Q: What does r²SCAN give for Sc6CoGa5 (Cmmm)?
A: The electronic DOS at the Fermi energy is 0.45 per eV per atom.

Q: What does r²SCAN give for Cu4PdSr (F-43m)?
A: The electronic DOS at the Fermi energy is 0.23 per eV per atom.